Rb3Cu2F6 in I4/mmm | hybrid DFT (HSE06) | magnitude of the largest Cu magnetic moment within atomic spheres 0.43 μ_B
GaHfTa2N2 in P63/mmc | DFT (r2SCAN) | ε′(633 nm) 8.3 | imaginary part of the dielectric function at 633 nm 31